Simulation summary

1. monoclinic Ga5AlAs6 in P2, Ge substituting for Ga (site 2 of 3), sublattice concentration 1/10: AM05 calculated HOMO-LUMO gap 0.000 eV
2. orthorhombic FeNiB2(010) in Amm2, 8.6-Å-thick slab: RPBE near-Fermi-level density of states (DOS, window half-width ≈ 0.2 eV) 0.492 states/eV per atom, spin polarization near the Fermi level -15.06 %, largest on-site spin moment 2.071 μB
3. Mg2Zn, (001) film, about 10 Å thick ({0001} on the underlying hexagonal axes), with Cd for the outermost Mg: LDA work function 4.42 eV
4. indium phosphide, neutral antisite P on the In sublattice, 32-atom host supercell, In-rich regime: MACE-MPA-0 (machine-learned potential) energy of formation 2.12 eV